Calculated properties

At the r²SCAN level, MgRhCuZn (#47) shows an electronic DOS in a window of about ±0.2 eV centered on the Fermi energy of 0.262 states/eV per atom and a mean magnitude of the group velocity on the Fermi surface of 6.991 10⁵ m/s.
At the PBEsol level, NdBiSbO<sub>4</sub>Br (#139) shows a density of 7.635 g cm⁻³, an avg. NN distance r<sub>NN</sub> of 2.336 Å, a unit-cell edge length a of 5.470 Å, a c-axis length of 18.00 Å and a mean distance between the bromine site and the 20 closest atoms of 3.573 Å.
According to r²SCAN, Co<sub>4</sub>PtNi<sub>3</sub> (#12) has an electronic DOS in a window of about ±0.2 eV centered on the Fermi energy of 1.052 states/eV per atom, a DOS spin polarization near E<sub>F</sub> of -71.74 % and a maximum local spin moment of 1.964 Bohr magnetons.
According to PBEsol, Hf<sub>2</sub>Ir<sub>3</sub>Ni<sub>4</sub> (#12) has a mean atomic volume of 14.3 Å^3/atom.
According to r²SCAN, Ba6InAu (I4/mmm) has an E<sub>form</sub> of -0.33 eV atom⁻¹.
According to LDA, TiNi<sub>3</sub> (#139) has an E<sub>form</sub> of -0.47 eV atom⁻¹. In the lab, TiNi3 (P63/mmc) shows a formation enthalpy of -140.16 kJ/mol (298 K).
At the PBEsol level, Fe7Cr6 (R-3m) (on the lattice of Fe7Mo6) (remark: doubtful) shows an electronic DOS in a window of about ±0.4 eV centered on the Fermi energy of 1.412 states/eV per atom, a DOS spin polarization near E<sub>F</sub> of -2.11 % and a maximum local spin moment of 1.906 Bohr magnetons.
According to LDA, Ti<sub>2</sub>PSn (#194) has a frequency of the lowest Γ-point optical mode (negative values denote imaginary frequencies) of 80.07 cm-1.